Formula & Space group & Case & Method & Remark & Result \\
\hline
HfZrO4 & Pc & Ti on Hf's site next to interstitial H, polar orthorhombic phase, Hf and Zr in alternate (001) planes, charge -2, spin 1/2, about C1 symmetry, nucleus: Zr with 7 O at 2.05 to 2.25 Å, 3.42 Å from the atom with the most spin & r²SCAN on HSE06 geometries & hardly checked against measurements for such a metal; the isotropic part lacks core polarization; in a test radical the isotropic part was over 25% off the all-electron value & Zr-91 spin-dipolar hyperfine constant A$_{dip}$ (A∥ = A$_{iso}$ + 2A_dip) 0.18 MHz \\
amorphous oxide of Ga and Zn in the atomic ratio 1:2 & - & Zn atom (neighbours O at 1.97, 2.02, 2.13 and 2.24 Å; H at 1.64 Å; nearest metal Zn at 2.57 Å; 1.64 Å from the defect) at interstitial H (charge -1; as H on metal; nearest metals Zn at 1.6 Å, Zn at 1.7 Å, Zn at 2.3 Å, Zn at 2.5 Å and Ga at 2.9 Å) & LAK on r²SCAN geometries & such values missed their lab check; a learned potential made the glass; usually not the lowest form at this charge & ⁶⁷Zn quadrupole coupling C_Q (eQV_zz/h) -14.7 MHz; quadrupole asymmetry parameter η 0.41 \\
surface reaction MoO$_{2}$I$_{2}$(ads) + B(ads) → MoO$_{2}$I(ads) + BI(ads) on Mo(321) bearing 16.2 preadsorbed B per nm² & - & in-plane cell area 1.11 nm² & rev-vdW-DF2 & this method missed its lab check on clean surfaces' barriers; the search may have missed a lower arrangement of the layer; the clean surface's value is doubtful & TS energy shift, covered minus clean surface, gas-referenced 3.77 eV \\
the aqueous cleavage of the In-P bond of In(OH)2(H2O)-PH2 (a cluster model of InP) by acid hydrolysis with H3O⁺ & - & 2 further explicit waters, etchant at 1 mol/L, hydrolysis & ωB97M-V/SMD//B3LYP-D4 & this method missed its lab check; the change with temperature is unreliable; the metal has fewer neighbors than in many solids, so may react far more easily than its film; the metal may hold too few waters; ωB97M-V's barriers on metals are below measured ones & overall free-energy barrier ΔG‡ (80 °C, largest climb from the reactants or any earlier minimum) 92.1 kJ/mol; common logarithm of the transition-state theory (TST) rate per bond per second in 1 molar etchant at 80 °C -0.8; overall free-energy barrier ΔG‡ (160 °C, largest climb from the reactants or any earlier minimum) 93.7 kJ/mol; common logarithm of the transition-state theory (TST) rate per bond per second in 1 molar etchant at 160 °C 1.7 \\
NTa$_{2}$ & P$\bar{3}$1m, #162 & point defect $\mathrm{Ge_{N}}$, lowest-energy inequivalent site & r2SCAN meta-GGA & not checked against measurements & defect formation energy of dissolved Ge, chemical potentials set by bulk Ge and N$_{2}$ 6.13 eV \\
substitutional nitrogen (N_O) near the interface in an amorphous Al$_{2}$O$_{3}$-on-InGaZn$_{4}$O$_{7}$ stack, both layers amorphous & - & z = 1.0 Å into a-InGaZn$_{4}$O$_{7}$ (z = 0 at interface 1), bonding neighbors: 1 Al, 2 Ga, 1 Zn & HSE06 hybrid DFT & one site in one model; a metastable level; the glass itself may hold the carrier; includes a wider rearrangement of the stack; not converged with the cell's size; this method missed its lab check; includes rebonding & ΔQ (+4/+3) 11.9 amu^½ Å \\
HfO$_{2}$/SiO$_{2}$/Si(001) & - & interstitial H (charge -1; 0.9 Å into the Si from the Si/SiO2 interface at the channel's upper face; nearest its centre are H at 0.0 Å, Si at 1.6 Å and O at 2.3 Å) in a stack & PBEsol on HSE06 geometries & atoms' shifts narrowly missed their lab check; one small model of the interface & defect-induced initial-state O 1s CLS of a single atom at 3.7 Å from the centre of the defect -0.28 eV; defect-induced initial-state Si 2p CLS of a single atom at 3.9 Å from the centre of the defect -0.29 eV; defect-induced initial-state O 1s CLS of a single atom at 3.9 Å from the centre of the defect -0.35 eV \\
wurtzite AlN & P6$_{3}$mc, #186 & ($\mathrm{H_{i}}$–$\mathrm{Mg_{Al}}$) defect complex, spin-polarized, total moment 0 μB at charge state 0 and 1 μB at charge state -1, not the lowest-energy structure but a metastable one at charge state -1 & r2SCAN meta-GGA & one charge is never the lowest (negative U); from an extrapolated curve; such values missed their lab check & energy released on relaxing charge state -1 from the equilibrium geometry of charge state 0 to its own 2.17 eV \\
zinc-blende GaAs & F-43m & As on Ga's site next to a vacancy of Ga, net spin 1 μB at charge 0 and 0 μB at charge -1 & r2SCAN meta-GGA & depends on the cell's size; such values missed their lab check & spectral width of the emission at T = 0 K (e⁻ capture, initial q = 0) 0.10 eV; luminescence band width at 0 K for capture of a hole by the defect with charge -1 0.08 eV \\
gas-phase ion-pair formation e⁻ + NbO(OH)(OiPr)2 → NbO(OH)(OiPr)⁻ + OiPr⁺ (rearranged) + e⁻ & - & - & ωB97M-V//ωB97X-D3(BJ) & not checked against measurements & thermodynamic energy threshold E$_{thr}$ at 0 K 9.31 eV \\
bare (100) face of TiN & - & Br atom (in Br3Si; bonded to Si, and to Ti of the surface; one of 2 alike) of reacted SiBr4 (split into Br3Si (on Ti) and Br (on Ti)), adsorbate coverage of 0.86 per nm² & r²SCAN ΔSCF on r²SCAN+rVV10 geometries & its lab check passed, but had no case like this; other products may be lower & E$_{B}$(Br 3d5/2) (E$_{F}$ = 0, calibrated to one experimental line) 69.92 eV \\
gas-phase reaction CuF → Cu + F & - & - & a collision-limit estimate on CCSD(T)//PBE0-D3(BJ) with Lindemann falloff & not checked against measurements; a large T1 diagnostic; the program warned about an electronic state & upper bound on the rate constant as log10(k/s⁻¹), 300 °C, 100 Pa N$_{2}$ -30.0 \\